Simulation summary

Q: What does r2SCAN meta-GGA give for a vanadium-for-Ti substitution (site 3 of 3) in WTiCN [P3, trigonal] (1-in-9 replacement)?
A: The unit-cell parameter a is 5.128 Å, the lattice constant c is 5.657 Å, the mean dopant-site bond length (CN = 6) is 2.093 Å and the change in average atomic volume is -0.691 %.

Q: What does r2SCAN meta-GGA give for an O-for-N substitution (next to 3 Hf, 1 Sc and 2 Zr) in ZrHf$_{2}$ScN$_{4}$ [P2/m, monoclinic] (1-in-16 replacement)?
A: The unit-cell parameter a is 5.548 Å, the lattice constant b is 3.204 Å, the lattice constant c is 5.560 Å, the mean dopant-site bond length (CN = 6) is 2.339 Å and the change in average atomic volume is 0.075 %.

Task: estimate the DFT (PBEsol) result for a C-for-Ge substitution in ordered Ge$_{0.25}$Si$_{0.75}$ [Cmcm, orthorhombic] (doped at 1 in 8, biaxially strained by +2.4% in the (010) plane).
Answer: unit-cell parameter a 7.947 Å, lattice constant b 10.48 Å, lattice constant c 3.974 Å, mean dopant-site bond length (CN = 4) 2.034 Å and change in average atomic volume -2.882 %

Q: What does r2SCAN meta-GGA give for VTiGe [P4/nmm, tetragonal]?
A: The unit-cell parameter a is 3.572 Å and the lattice constant c is 7.034 Å.

Task: estimate the r²SCAN+D3(BJ) result for an In-for-Zr substitution in ZrBr$_{2}$I$_{2}$ [P$\bar{1}$, triclinic] (1-in-6 replacement).
Answer: unit-cell parameter a 6.967 Å, lattice constant b 7.064 Å, lattice constant c 7.986 Å, mean dopant-site bond length (CN = 2) 2.519 Å and change in average atomic volume -2.039 %

Task: estimate the r2SCAN meta-GGA result for a Rh-for-Ti substitution (8-fold site) in Mn5Si3-type Ti$_{5}$Si$_{3}$ (1-in-20 replacement).
Answer: unit-cell parameter a 7.421 Å, lattice constant c 5.093 Å, mean dopant-site bond length (CN = 8) 2.572 Å and change in average atomic volume -0.992 %

Task: estimate the r2SCAN meta-GGA result for Cu substituting for Co in Y2Co2Zn [Immm] (1 in 12) (remark: doubtful).
Answer: unit-cell parameter a 4.162 Å, lattice constant b 5.379 Å, lattice constant c 8.216 Å, average nearest-neighbor distance at the doped site 2.477 Å and change in average atomic volume 1.818 %

Task: estimate the DFT (PBEsol) result for a (100) film of YRh2Ga2 (about 8 Å thick (on the ordered crystal's own axes)).
Answer: unit-cell parameter a 4.196 Å, lattice constant b 9.903 Å, mean NN distance 2.542 Å and geometric thickness (center to center of the outermost atoms) 7.263 Å

Task: estimate the r2SCAN meta-GGA result for a La-for-Sr substitution in Ag$_{4}$PdSr [F$\bar{4}$3m, cubic] (1-in-4 replacement).
Answer: unit-cell parameter a 7.870 Å, mean dopant-site bond length (CN = 16) 3.208 Å and change in average atomic volume 0.988 %

Q: What does HSE06 hybrid DFT give for ThCs$_{2}$Cl$_{6}$ [Fm$\bar{3}$m, cubic]?
A: The unit-cell parameter a is 11.03 Å, the ρ$_{calc}$ is 3.519 g cm⁻³, the mean NN distance is 2.948 Å and the shortest nearest-neighbor distance is 2.677 Å.

Task: estimate the r2SCAN meta-GGA result for a Ta-for-Ge substitution in CuAl2-type FeGe$_{2}$ (1-in-16 replacement).
Answer: unit-cell parameter a 5.930 Å, lattice constant c 4.924 Å, mean dopant-site bond length (CN = 15) 2.881 Å and change in average atomic volume 0.507 %

Q: What does r2SCAN meta-GGA give for SrFe2Se4 [I4/m]?
A: The unit-cell parameter a is 7.996 Å, the lattice constant c is 5.428 Å, the ρ$_{calc}$ is 4.930 g cm⁻³, the mean NN distance is 2.474 Å and the average distance between Sr and its 12 nearest neighbours is 3.640 Å.